Computed values

Calculations on InAlO3 [R3c] (biaxially strained by -0.5% in the (10-10) plane) with SevenNet-0 (machine-learned potential) yield an energy relative to the unstrained cell of 0.462 meV/atom and a mean in-plane stress, positive in tension of -1.401 GPa.